Computed values

[DFT-PBEsol] Th diffusion along the coincidence interface of Ir(111) with N-terminated wurtzite AlN(000-1), matched at 4:3 surface cells, rotated by 30°, AlN strained by 1% and 1% (remark: the same calculation in r2SCAN missed its lab check; an idealized interface): ΔE_sub of Th relative to the most stable Th state there = 0.33 eV, energy of the Th–vacancy pair on the Ir lattice sites above the Th ground-state configuration there = 0.00 eV, ΔE_int for Th (interstitial or interstitialcy, relative to the most stable Th state there) = 0.70 eV